Simulation summary

Within r2SCAN, amorphous Zn58In42 oxide (remark: a learned potential made the glass) is found to have a static dielectric constant of 14.4. a-Se42.9S35.1Ga13Ge9 was studied in r2SCAN+D3 (remark: a learned potential made the glass), where its formation energy equals -0.207 eV/atom. a-Zr0.64Al0.23Hf0.13O1.52N0.25 was studied in r2SCAN (remark: a learned potential made the glass), where its static dielectric constant equals 23.0. Within r2SCAN+rVV10, a-HfO2-BaO-Al2O3 (33.3 mol% BaO and 14.9 mol% Al2O3, balance HfO2) (remark: a learned potential made the glass) is found to have a density of 6.520 g/cm³, a Young's modulus of 84.7 GPa, a mean coordination of the cations of 5.89, a mean bond length of 2.280 Å and a formation energy of -3.48 eV/atom.